Within DFT-r2SCAN, TlSrF₅ (C2/c, monoclinic) is found to have a first-neighbor distance r(Tl–F) of 2.09 angstrom and a first-neighbor distance r(Sr–F) of 2.38 angstrom.

Rb2Sr(TeO3)2 (R-3m) was studied in DFT-r2SCAN, where its first-neighbor distance r(Te–O) equals 1.86 angstrom, its first-neighbor distance r(Sr–O) equals 2.52 angstrom and its first-neighbor distance r(Rb–O) equals 2.93 angstrom.

Within DFT-r2SCAN, Ti6AgSn (P-6m2) is found to have a shortest Ti–Ti distance of 2.89 angstrom, a first-neighbor distance r(Ti–Sn) of 2.92 angstrom and a first-neighbor distance r(Ti–Ag) of 2.93 angstrom.

Within DFT-r2SCAN, PbLuCuSe₂S (Cmcm, orthorhombic) is found to have a first-neighbor distance r(Cu–S) of 2.37 angstrom, a first-neighbor distance r(Cu–Se) of 2.45 angstrom, a first-neighbor distance r(Lu–S) of 2.69 angstrom and a first-neighbor distance r(Pb–S) of 3.05 angstrom.

Within DFT-r2SCAN, Nb₆WIr (Amm2, orthorhombic) is found to have a first-neighbor distance r(Nb–W) of 2.79 angstrom, a first-neighbor distance r(Nb–Ir) of 2.80 angstrom and a shortest Nb–Nb distance of 2.80 angstrom.

CaY₄Zn₅ (P4/mmm, tetragonal) was studied in DFT-r2SCAN, where its first-neighbor distance r(Y–Zn) equals 3.04 angstrom and its first-neighbor distance r(Ca–Zn) equals 3.20 angstrom.

Within r2SCAN+rVV10, Ba4PAt3 (Cmmm) is found to have a first-neighbor distance r(Ba–P) of 3.15 angstrom and a first-neighbor distance r(Ba–At) of 3.52 angstrom.

Within DFT-r2SCAN, Mg₂Pt₃Zn (Cmmm, orthorhombic) is found to have a first-neighbor distance r(Pt–Zn) of 2.66 angstrom and a first-neighbor distance r(Mg–Pt) of 2.68 angstrom.

Within DFT-r2SCAN, LaFe₃Al₂ (P6/mmm, hexagonal) is found to have a first-neighbor distance r(Fe–Al) of 2.58 angstrom and a first-neighbor distance r(La–Al) of 3.05 angstrom.

Within DFT-r2SCAN, VFe₂AlB₄ (Pmmm, orthorhombic) is found to have a shortest B–B distance of 1.73 angstrom, a first-neighbor distance r(Fe–B) of 2.12 angstrom, a first-neighbor distance r(Al–B) of 2.22 angstrom and a first-neighbor distance r(V–B) of 2.25 angstrom.

Ti₂Co₃Ni (R-3m, rhombohedral) was studied in DFT-r2SCAN, where its shortest Co–Co distance equals 2.33 angstrom, its first-neighbor distance r(Co–Ni) equals 2.40 angstrom and its first-neighbor distance r(Ti–Co) equals 2.74 angstrom.

KBaAuS₂ (P2/c, monoclinic) was studied in r2SCAN+rVV10, where its first-neighbor distance r(Au–S) equals 2.33 angstrom, its first-neighbor distance r(K–S) equals 3.11 angstrom and its first-neighbor distance r(Ba–S) equals 3.14 angstrom.

Within DFT-r2SCAN, MnNiAs₆ (C2/m, monoclinic) is found to have a first-neighbor distance r(Ni–As) of 2.39 angstrom and a first-neighbor distance r(Mn–As) of 2.43 angstrom.

Within r2SCAN+U+rVV10, RbCoFeCl₆ (C2, monoclinic) is found to have a first-neighbor distance r(Fe–Cl) of 2.39 angstrom, a first-neighbor distance r(Co–Cl) of 2.44 angstrom and a first-neighbor distance r(Rb–Cl) of 3.23 angstrom.

Ag₄SbSe (P4/mmm, tetragonal) was studied in DFT-r2SCAN, where its first-neighbor distance r(Ag–Se) equals 2.80 angstrom and its first-neighbor distance r(Ag–Sb) equals 2.84 angstrom.

Rb3PS4 (Pnma) was studied in r2SCAN+rVV10, where its first-neighbor distance r(P–S) equals 2.05 angstrom and its first-neighbor distance r(Rb–S) equals 3.26 angstrom.

Rb₂KVF₆ (C2/m, monoclinic) was studied in r2SCAN+U, where its first-neighbor distance r(V–F) equals 1.94 angstrom, its first-neighbor distance r(K–F) equals 2.53 angstrom and its first-neighbor distance r(Rb–F) equals 2.85 angstrom.

elpasolite Rb2KGaF6 (Fm-3m) was studied in DFT-r2SCAN, where its first-neighbor distance r(Ga–F) equals 1.90 angstrom, its first-neighbor distance r(K–F) equals 2.50 angstrom and its first-neighbor distance r(Rb–F) equals 3.12 angstrom.

Within DFT-r2SCAN, beta-Y₅Mg₂₄ is found to have a shortest Mg–Mg distance of 2.87 angstrom and a first-neighbor distance r(Y–Mg) of 3.23 angstrom.

Within r2SCAN+U+rVV10, RbCu₂OsCl₈ (P-1, triclinic) is found to have a first-neighbor distance r(Cu–Cl) of 2.25 angstrom, a first-neighbor distance r(Os–Cl) of 2.29 angstrom and a first-neighbor distance r(Rb–Cl) of 3.30 angstrom.

BiPd₂F₈ (C2/m, monoclinic) was studied in r2SCAN+rVV10, where its first-neighbor distance r(Pd–F) equals 1.96 angstrom and its first-neighbor distance r(Bi–F) equals 2.24 angstrom.

Sm₂CoPdO₆ (P2₁/c, monoclinic) was studied in r2SCAN+U, where its first-neighbor distance r(Pd–O) equals 2.01 angstrom, its first-neighbor distance r(Co–O) equals 2.02 angstrom and its first-neighbor distance r(Sm–O) equals 2.31 angstrom.

FePd6Zn2 (P42/mnm) was studied in DFT-r2SCAN, where its first-neighbor distance r(Fe–Pd) equals 2.53 angstrom and its first-neighbor distance r(Pd–Zn) equals 2.61 angstrom.

Cs₄HgAs₂ (R-3m, rhombohedral) was studied in r2SCAN+rVV10, where its first-neighbor distance r(Hg–As) equals 2.48 angstrom and its first-neighbor distance r(Cs–As) equals 3.54 angstrom.